DFT results

amorphous InGaZnO4, Zn atom (bonded to 5 O; to 4 O without the defect; 2.54 Å from the defect) at interstitial H (charge -1; as a hydroxyl; nearest metals Zn at 2.5 Å, Zn at 2.5 Å, Ga at 2.7 Å, In at 2.9 Å and Ga at 3.0 Å) by DFT-r2SCAN (remark: such values missed their lab check; a learned potential made the glass; it may ionize in a larger cell; metals trap two of the electrons, and in HSE06 such forms are almost never as stable as charge +1) => C_Q (e²qQ/h) of ⁶⁷Zn -24.1 MHz, EFG asymmetry parameter η 0.67